[r2SCAN] cubic Zr3Co5Ni16 [P-43m]: heat of formation = -0.1 eV/atom
[r2SCAN+rVV10] Na15Sn4ReO18F2 [P-1]: heat of formation = -2.0 eV/atom
[r2SCAN] rhombohedral Sr2La2O5 [R-3m]: heat of formation = -3.3 eV/atom
[r2SCAN+rVV10] Bi2RuO7 [P4mm]: heat of formation = -0.9 eV/atom
[r2SCAN] hexagonal CoMoN2 [P63/mmc]: heat of formation = -0.3 eV/atom
[r2SCAN] orthorhombic Ni2C [Cmmm]: heat of formation = 0.4 eV/atom
[rev-vdW-DF2] monoclinic SnSiSe3 [Cc]: heat of formation = -0.4 eV/atom
[r2SCAN+rVV10] hexagonal FrHgSb [P63/mmc]: heat of formation = -0.4 eV/atom
[r2SCAN+rVV10] Mg3Sb2As4 [C2/c]: heat of formation = -0.3 eV/atom
[r2SCAN+U] Pb2Fe2O5 [Ima2]: heat of formation = -1.4 eV/atom
[r2SCAN] HfZr2C [P-31m]: heat of formation = -0.5 eV/atom
[r2SCAN] monoclinic VAu2N [Pm]: heat of formation = -0.6 eV/atom